First-principles data

When Ti-doped 4H-SiC (P6₃mc, 3.0×10²¹ cm⁻³, 6.25% of C sites substituted) (neutral dopant in a periodic supercell, quasi-cubic site with 4 Si neighbors, undoped r2SCAN lattice parameters, C_s site symmetry, without SOC) is calculated with LAK on r2SCAN geometries (remark: not checked against measurements; the structure may be peculiar to so small a cell), the theoretical mean energy of the fourth-lowest impurity band in the gap (above the valence band edge) is 3.20 eV, the theoretical bottom of the fourth-lowest impurity band in the gap (above the valence band edge) is 3.01 eV, the theoretical top of the fourth-lowest impurity band in the gap (above the valence band edge) is 3.47 eV, the filling of the fourth-lowest impurity band in the gap is 0.0 %, the share on Ti of the fourth-lowest impurity band in the gap is 51 % and the share on Ti's neighbors of the fourth-lowest impurity band in the gap is 15 %.